According to B2GP-PLYP-D3(BJ)//ωB97X-D3(BJ), gaseous Se(NH2)2 (name: diamidoselenium) (remark: not checked against measurements; the ion is at best metastable; a dipole-bound anion wouldn't show in this basis) has an AEA of -0.22 eV.